Calculated properties

compound  symmetry  case  functional  remark  result
tetragonal YCuOSe  P4/nmm  -  DFT (PBEsol)  -  orientationally averaged effective hole mass (harmonic average) 0.526 m0; Voigt–Reuss–Hill shear modulus 41.54 GPa; polycrystalline Young's modulus (Hill) 108.5 GPa; c11 191.5 GPa; c12 56.99 GPa
cubic Ba2ZrCrO6  Fm-3m  Mo_Cr center, site fraction 1/4  DFT (r2SCAN)  -  a 8.166 angstrom; ⟨d_NN⟩ (dopant site, 6-fold coordination) 1.920 angstrom; ΔV_atom/V_atom 2.395 %
NaGaGeO4  I-4  Sn substituting for Ga, 1 in 5  DFT (r2SCAN)  -  net μ_spin per cell 0.926 μ_B; largest on-site spin moment 0.125 μ_B
tetragonal Ba2MgGe2O7  P-421m  Cl_O center (next to 1 Ge), site fraction 1/14  TASK  -  net μ_spin per cell 1 μ_B; largest on-site spin moment 0.343 μ_B
orthorhombic SrMgAu  Pnma  -  DFT (LDA)  -  density of states within about 0.4 eV of the Fermi energy 0.537 states/eV per atom
rhombohedral Hf6TiN7  R-3m  Se_N center (site 1 of 4), 14.3% Se substitution  DFT (r2SCAN)  -  density of states within about 0.4 eV of the Fermi energy 0.376 states/eV per atom
Ca4FeO5  I4/m  (001) surface, 9.4 Å film  r2SCAN+rVV10  doubtful: the run may have ended in a false, metastable or unconverged electronic or spin state  ionization potential 1.74 eV
LaNiBi  F-43m  neutral Bi vacancy, 24-atom cell  DFT (r2SCAN)  -  computed electronic gap between occupied and empty levels 0.000 eV
orthorhombic Hf2ZrZnP  Cmc21  -  DFT (PBEsol)  -  density of states within about 0.4 eV of the Fermi energy 0.700 states/eV per atom; mixing energy relative to Zr3ZnP and Hf3ZnP in the Cmcm structure 1.308 meV/atom
monoclinic Y2V2O7  C2/m  N_O center (site 3 of 3), site fraction 1/21  DFT (r2SCAN)  -  computed largest energy gap near the Fermi level 1.921 eV; computed electronic gap between occupied and empty levels 0.418 eV
tetragonal Cu5AlP  P4/mmm  neutral Va_Al center, 28 atoms per supercell, pure elements as reference  hybrid DFT (HSE06)  doubtful: it includes the strain energy of another functional's geometry  energy of formation 1.69 eV
monoclinic TaSn3SSe7  Pm  two-dimensional structure, 1L  BEEF-vdW  -  enthalpy of formation -0.40 eV atom⁻¹
CdC4N2H4Cl2  C2/m  (100) surface, 5.8 Å film  DFT (PBEsol)  -  ionization potential 6.32 eV
tetragonal Ta3Mo4Cr  P4/mmm  (110) face, d_slab = 6.7 Å  HSEsol  doubtful: it includes the strain energy of another functional's geometry  surface energy γ 3.37 J/m2
tetragonal SrZnBiSb  I4/mmm  -  hybrid DFT (HSE06)  doubtful: it includes the strain energy of another functional's geometry  enthalpy of formation -0.62 eV atom⁻¹
tetragonal ordered In0.6Al0.4As0.2Sb0.8  I-4m2  -  SCAN+rVV10  doubtful: the gap is so narrow that the bands may be crossed or inverted  computed E_g^dir 0.138 eV
monoclinic V10Co  C2/m  (001) face, d_slab = 11.1 Å  DFT (PBEsol)  -  surface energy γ 3.28 J/m2
Ta2AlC MAX phase  -  Co_Al center, site fraction 1/8  PET-OMat-S (machine-learned potential)  -  substitution energy 1.09 eV
CaAuBi  Cmc21  Si substituting for Bi, 1 in 8  DFT (r2SCAN)  -  density of states within about 0.4 eV of the Fermi energy 0.153 states/eV per atom
orthorhombic MnPt3Cu  Cmcm  (001) face, d_slab = 5.8 Å  DFT (r2SCAN)  not the ground state  magnetization M 0.96 μ_B/atom
orthorhombic ordered W0.5Mo0.5GeSi  Amm2  (010) face, d_slab = 6.9 Å  DFT (PBEsol)  -  work function Φ 4.41 eV
rhombohedral ordered Sc0.2In0.6Ga0.2N  R3m  -  r2SCAN+rVV10  -  volume per atom 14.4 Å^3/atom
YHfN2  R-3m  -  SevenNet-0 (machine-learned potential)  -  c44 101.3 GPa; Poisson's ratio (Voigt–Reuss–Hill average) 0.266; longitudinal sound velocity v_l (polycrystalline) 5.649 km/s; transverse wave speed c_T in a polycrystalline solid 3.189 km/s; Debye temperature Θ_D from the average sound velocity 448.7 K
tetragonal Ag3Te2  P-421m  (001) face, d_slab = 15.4 Å  BLYP  -  work function Φ 4.71 eV
triclinic In2Ga2B4AsP7  P1  -  DFT (r2SCAN)  -  orientationally averaged effective hole mass (harmonic average) 0.269 m0
hexagonal Hf3Cu4Si2  P-62m  (10-10) face, d_slab = 5.4 Å  hybrid DFT (HSE06)  -  work function Φ 3.49 eV
YCu2Ga2  I4/mmm  neutral Y vacancy, 25-atom cell  DFT (r2SCAN)  -  mean outward relaxation of the nearest neighbours around the defect 0.005 angstrom; maximum host-atom displacement Δr_max 0.084 angstrom
tetragonal Ag2CuSnS4  I-4  -  DFT (r2SCAN)  -  a 5.710 angstrom; c lattice constant 10.89 angstrom
orthorhombic ordered Hf0.25Zr0.5Ti0.25S2  C222  -  DFT (r2SCAN)  -  volume per atom 23.0 Å^3/atom
ScNb2Al  P4/mmm  Zr substituting for Sc, 1 in 8  r2SCAN+D3(BJ)  -  density of states within about 0.4 eV of the Fermi energy 0.803 states/eV per atom
Hf2TiNi4Si4  Immm  Ag substituting for Ni, 1 in 12  DFT (r2SCAN)  -  density of states within about 0.4 eV of the Fermi energy 0.400 states/eV per atom
MnGa3  P42/mnm  (100) surface, 9.2 Å film  DFT (PBEsol)  doubtful  mean nearest-neighbour (NN) spacing 2.398 angstrom; film thickness measured between the outermost atomic centers 7.680 angstrom; shortest interatomic distance 2.235 angstrom